{"compound": "wurtzite aluminum nitride", "system": "Mg-Hf pair (Mg_Al–Hf_Al), charge +1, spin 1/2, about Cs symmetry, nucleus: N with 4 Al at 1.89 to 1.90 Å, 2.89 Å from the atom with the most spin, mean of 2 alike", "method": "HSE06", "net p spin on the atom (in its PAW sphere) [electrons]": 0.044}
{"compound": "θ-Al2O3", "space_group": "C2/m", "system": "F on O's site next to Ga on Al's site, charge 0, spin 1/2, on the Al site with 4 O at a mean 1.77 Å and the O site with 3 Al at a mean 1.83 Å, about Cs symmetry, nucleus: O with 3 Al at 1.77 to 1.88 Å, 3.46 Å from the atom with the most spin, mean of 2 alike", "method": "HSE06", "remark": "this charge is never the stable one", "net p spin on the atom (in its PAW sphere) [electrons]": 0.003}